DFT results

| Formula | Case | Method | Remark | Transition-state energy relative to the gas-phase reactant [eV] |
|---|---|---|---|---|
| the reaction H2O2* → 2 OH* on Ir(111) precovered with 1.9 (Cp) per nm² | 1.61 nm² cell | r²SCAN+rVV10//rev-vdW-DF2 | the same calculation in rev-vdW-DF2 missed its lab check on clean surfaces' barriers; the layer has a lower arrangement that the search missed; any barrier to entering the layer is left out | -0.76 |
| CH3OH* → CH2OH* + H* step on an Ru(10-15) slab with 2.4 Me-amd per nm² already adsorbed | 1.69 nm² cell, Me-amd: N,N'-dimethylacetamidinate | RPBE//rev-vdW-DF2 | any barrier to entering the layer is left out | 1.10 |
| the reaction HCHO* → CH2* + O* on Mo(110) precovered with 1.1 PhMe per nm² | 1.75 nm² cell | r²SCAN+rVV10//rev-vdW-DF2 | the same calculation in rev-vdW-DF2 missed its lab check on clean surfaces' barriers; any barrier to entering the layer is left out | -2.24 |
| CH3CH2I* → CH3CHI* + H* on Rh(111) already carrying 3.0 × 10¹⁴ PF3/cm² | 1.01 nm² of surface per periodic cell | rev-vdW-DF2 | this method missed its lab check on clean surfaces' barriers; the barrier may be too high, as the path starts above the reactants' lowest state; any barrier to entering the layer is left out; only an estimate, as no saddle converged; a reactant or product has no intact minimum; further bonds break past the saddle | -0.62 |
| the reaction Cu(hfac)(vtms)* → Cu(CF3C(O)CC(CF3)O)(vtms)* + H* on Al-terminated θ-CuAl2(001) precovered with 13.7 H per nm² | 1.83 nm² cell, hfac: hexafluoroacetylacetonate, vtms: vinyltrimethylsilane, SiC5H12 | optB88-vdW//rev-vdW-DF2 | the same calculation in rev-vdW-DF2 missed its lab check on clean surfaces' barriers; the barrier may be far too high, as the path may not begin at the reactant's lowest pose; the surface itself rearranges; the layer rearranges into a higher form than its reference, and a lower one may exist; may include a further rebuilding of the surface | 0.03 |